Simulation summary

Ti₈C₂N₃ [R-3m, rhombohedral] / r2SCAN meta-GGA / volumetric mass density 4.84 g/cc / decomposition energy (negative if stable) 45 meV atom⁻¹ / cohesive energy 6.47 eV atom⁻¹ / N(E_F) 0.49 per eV per atom
CaFe₃Ti₄O₁₂ [Im-3, cubic] / r²SCAN+U / volumetric mass density 4.69 g/cc / decomposition energy (negative if stable) 29 meV atom⁻¹